Computed values

[rVV10] Bi4Sb2Se3 in P-3m1, on the lattice of Bi4As2Se3: lowest zone-center optical phonon frequency (negative if imaginary) = 26.72 cm^-1